Computed values

| formula | symmetry | method | mean density of states in a window of roughly ±0.2 eV centred on EF [states/eV per atom] |
|---|---|---|---|
| monoclinic Sr-Au-In compound SrAu2In5 | C2/m, #12 | mBEEF | 0.324 |